[PBEsol+DMFT] Ta2V2CN (P3m1), on the lattice of Ta2Nb2CN: largest lasting moment of a d shell in the paramagnet = 0.367 μB, largest instantaneous moment of a d shell = 1.951 μB, mass enhancement of the quasiparticles = 1.326
[PBEsol+DMFT] Sr3Co2O6 (I4/mmm): largest lasting moment of a d shell in the paramagnet = 3.611 μB, largest instantaneous moment of a d shell = 3.656 μB
[PBEsol+DMFT] Ba2MnO2Cl2 (I4/mmm) (remark: not the ground state): largest lasting moment of a d shell in the paramagnet = 4.819 μB, largest instantaneous moment of a d shell = 4.838 μB
[PBEsol+DMFT] Ni2SnSb (R-3m): largest lasting moment of a d shell in the paramagnet = 0.062 μB, largest instantaneous moment of a d shell = 0.949 μB, mass enhancement of the quasiparticles = 1.226
[PBEsol+DMFT] Mo2RhIr (Pmmm): largest lasting moment of a d shell in the paramagnet = 0.096 μB, largest instantaneous moment of a d shell = 1.763 μB, mass enhancement of the quasiparticles = 1.105
[PBEsol+DMFT] MgLaNi2Ge2 (P-3m1): largest lasting moment of a d shell in the paramagnet = 0.061 μB, largest instantaneous moment of a d shell = 0.962 μB, mass enhancement of the quasiparticles = 1.167
[PBEsol+DMFT] MoP2 (molybdenum diphosphide) (C2/m), under 12 GPa: largest lasting moment of a d shell in the paramagnet = 0.000 μB, largest instantaneous moment of a d shell = 1.699 μB, mass enhancement of the quasiparticles = 1.051
[PBEsol+DMFT] Y3Ru2Au (P4/mmm): largest lasting moment of a d shell in the paramagnet = 0.074 μB, largest instantaneous moment of a d shell = 1.452 μB, mass enhancement of the quasiparticles = 1.088
[PBEsol+DMFT] HfTa2TiN2 (Pm): largest lasting moment of a d shell in the paramagnet = 0.054 μB, largest instantaneous moment of a d shell = 1.488 μB, mass enhancement of the quasiparticles = 1.049
[PBEsol+DMFT] MgRuIrSn (Imm2): largest lasting moment of a d shell in the paramagnet = 0.057 μB, largest instantaneous moment of a d shell = 1.361 μB, mass enhancement of the quasiparticles = 1.115
[PBEsol+DMFT] ZrV5Ga2N2 (Amm2): largest lasting moment of a d shell in the paramagnet = 0.338 μB, largest instantaneous moment of a d shell = 1.886 μB, mass enhancement of the quasiparticles = 1.374
[PBEsol+DMFT] MgNb2Ir3 (P4/mmm): largest lasting moment of a d shell in the paramagnet = 0.117 μB, largest instantaneous moment of a d shell = 1.710 μB, mass enhancement of the quasiparticles = 1.076